methylated a-SiO₂ representing SiOCH, with surface densities of 2.8 nm⁻² for Si-CH₃ and 1.4 nm⁻² for OH, tetrakis(dimethylamido)zirconium adsorbed, cell footprint 1.45 nm² by r²SCAN+rVV10 (remark: one patch of a glass that a learned potential made; the slab may have a lower form) → shortest distance from the molecule's Zr to the surface's O 2.21 Å, shortest distance from the molecule's N to the surface's Si 1.95 Å, elongation of the molecule's most stretched Zr-N bond on adsorption 14 %, net Bader charge of the adsorbed molecule 0.04 e